host O atom near the interface of a-Al2O3 on a-InGaZn4O7 (6.7 Å into the amorphous InGaZn4O7 from interface 2, total charge +1, reaction: O-H → H on another O, sought towards the channel's middle) was studied in r2SCAN (remark: one path at one site in one model; the products have a lower arrangement; not checked against measurements), where its backward barrier equals 0.59 eV and its E_FS − E_IS equals 0.29 eV.
A surface Ru atom (bonded to 9 Ru, and to Ti of the adsorbate; level with the adsorbate-free surface's top heavy atom) beside the adsorbed product of the step Ti(NMe2)4 → Ti(NMe2)3* + NMe2* on pristine Ru(0001) (0.99 nm⁻² coverage) was studied in PBEsol ΔSCF on r2SCAN+rVV10 geometries (remark: its lab check passed, but had no case like this; the product may have lower forms), where its ruthenium 3d5/2 electron binding energy below the Fermi level after calibration against a single experimental peak equals 279.59 eV and its ruthenium 3d5/2 core-electron binding energy shift (ΔCEBE) from the same level in the substrate equals -0.41 eV.
B-site Mo in cubic BAs (space group F-43m, #216) (defect density 1e20 cm-3, +1 charge state, 2 unpaired spins, electron-phonon scattering not included) was studied in HSE06 (partly with r2SCAN force constants) + T-matrix and Boltzmann transport (remark: the same calculation in r2SCAN missed its lab check on dopants that give free carriers; leaves out scattering by the defect's spin or reorientation; from a small supercell, whose images affect the defect strongly), where its lattice thermal conductivity suppression (1 − κ_L/κ_L,0) at room temperature equals 93 % and its extra thermal resistivity at room temperature equals 7.8 m K/kW.
A Zn atom (neighbours O at 1.96, 2.03 and 2.08 Å; H at 1.68 Å; nearest metal Zn at 2.81 Å; 1.68 Å from the defect) at an O vacancy holding two H (charge +2; as one H on metal and a hydroxyl; the missing O was bonded to 4 Zn; nearest metals Zn at 2.1 Å, Zn at 2.2 Å, Zn at 2.3 Å, Zn at 2.8 Å and Zn at 3.7 Å) in amorphous GaZnO_x (Ga/Zn = 1/5) was studied in LAK on r2SCAN geometries (remark: such values missed their lab check; a learned potential made the glass; the sign means little, as η is near 1), where its ⁶⁷Zn quadrupolar coupling constant C_Q equals -13.4 MHz and its EFG asymmetry parameter η equals 0.93.
Within rev-vdW-DF2, O in place of one Si atom 1.9 Å below the Co/Si-terminated CoSi2(110) surface (O relaxes off the site) (remark: this method missed its lab check on pure metals; metastable, as the impurity lies lower away from the site) is found to have an E_f(O_Si) referenced to H2O(g) − H2(g) and solid Si of 2.24 eV and a segregation energy ΔE_seg referenced to a like site 3.8 Å beneath the surface (negative values favour this site) of -0.52 eV.
monoclinic (P21/c) HfO2 with W on 12.5% of the cation sites and compensating vacancies on 6.25% of the cation sites (stress-free, one quasi-random Hf26W4O64 cell) was studied in PBEsol, where its one third of the trace of the static dielectric tensor at fixed strain equals 19.1, its lowest principal low-frequency permittivity at constant strain, electronic plus ionic equals 16.6, its intermediate principal value of the clamped static dielectric tensor equals 19.5 and its largest principal static ε_r at constant strain equals 21.0.
Within PBEsol, an Au adatom on Ir(111) (remark: the same calculation in r2SCAN+rVV10 missed its lab check on metal adatoms) is found to have a ΔE_ads from the free atom (negative = exothermic) of -3.362 eV.
Within LAK on r2SCAN geometries, a Zn atom (bonded to 3 O and 1 H; to 4 O without the defect; 1.76 Å from the defect) at an O vacancy holding one H (charge -1; as H on metal; the missing O was bonded to 1 In, 1 Ga and 2 Zn; nearest metals Zn at 1.8 Å, In at 2.0 Å, Ga at 2.2 Å, Zn at 2.3 Å and In at 3.4 Å) in a-InGaZnO4 model prepared by cooling at 270 K/ps (remark: such values missed their lab check; a learned potential made the glass; it may ionize in a larger cell; metals trap two of the electrons, and in HSE06 such forms are almost never as stable as charge +1; includes a lasting rearrangement of the glass) is found to have a ⁶⁷Zn quadrupolar coupling constant C_Q of 18.8 MHz.
An O atom (bonded to 3 Zr at 2.08 to 2.24 Å and 1 La at 2.34 Å; bonded to the added La; 4.6 Å into the monoclinic ZrO2(010) from the electrode's outer plane) at La on Zr's site (2.8 Å into the monoclinic ZrO2(010) from the electrode's outer plane) in a stack of monoclinic ZrO2(010) between TiN(001) electrodes with 5.5 more O per nm² was studied in LAK ΔSCF on r2SCAN geometries (remark: atoms' shifts narrowly missed their lab check; one small model of the interface; includes a wider rearrangement of the stack; the oxide's binding energies are probably too high), where its O 1s CEBE (zero at E_F, scale calibrated to one measured line) equals 530.47 eV.
Within r2SCAN+rVV10, the 180° domain wall on the (10-10) plane in wurtzite MgSe (IDB*, zigzag orientation, biaxial strain ε = +3% in the plane normal to [0001]) (remark: not checked against measurements; small changes of the gap are unreliable) is found to have a calculated band-gap energy (of a single domain, on the supercell's k-mesh) of 3.0 eV, a calculated band-gap energy (with the walls, on the supercell's k-mesh) of 2.9 eV, an upward shift of the valence band top from its single-domain position of 0.03 eV and a conduction-band edge shift relative to a single domain of 0.00 eV.
the CsCl-type RuAl(110) / 12.7 Cl atoms per nm² / CsCl-type RuAl(110) junction (listed from the bottom up, close-packed rows parallel) was studied in LAK + Landauer transport (remark: the same calculation in r2SCAN missed its lab check on sharp joins of pure metals; an idealized interface; tunneling, so only an order of magnitude), where its resistance–area product (RA) equals 175 fΩ m², its mean electron reflectivity equals 99.6 % and its Landauer conductance per unit cross-sectional area equals 0.005676 ×10¹⁵ S/m².
an adlayer of atomic Pt on Pt(111) (1.29 nm² cell) was studied in rev-vdW-DF2, where its work function at an adsorbate density of 0.8 nm⁻² equals 5.64 eV, its q_Bader per adsorbate (average, 0.8 nm⁻²) equals -0.04 e, its work function at an adsorbate density of 14.8 nm⁻² equals 5.93 eV, its q_Bader per adsorbate (average, 14.8 nm⁻²) equals -0.05 e, its work function at an adsorbate density of 16.3 nm⁻² equals 5.76 eV and its q_Bader per adsorbate (average, 16.3 nm⁻²) equals -0.04 e.